Computed values

Task: estimate the r²SCAN+rVV10 result for holmium-doped tetragonal HfO2 (space group P42/nmc) with Ho on 6.25% of its cation sites and compensating vacancies on 1.56% of its O sites (zero pressure, one Hf30Ho2O63 SQS).
Answer: ECN of Ho 7.7, mean interatomic distance from Ho to its bonded neighbors 2.314 angstrom, ECN of Hf 6.7, mean interatomic distance from Hf to its bonded neighbors 2.142 angstrom, ECN of O 3.4 and mean interatomic distance from O to its bonded neighbors 2.150 angstrom